ωB97M-V//ωB97X-D3(BJ) predicts that electron attachment to an isolated Zr(NH2)4 molecule with dissociation into neutral Zr(NH2)3 and the NH2⁻ anion (remark: not checked against measurements) has a thermodynamic threshold energy at 0 K of 3.60 eV.

CCSD(T)//PBE0-D3(BJ) predicts that the gas-phase reaction AlMe2(NHiPr) → AlHMe2 + HN=CMe2 (remark: not checked against measurements; the saddle lies below the separated products) has a Δ‡H at 298 K (one step) of 140.3 kJ mol⁻¹.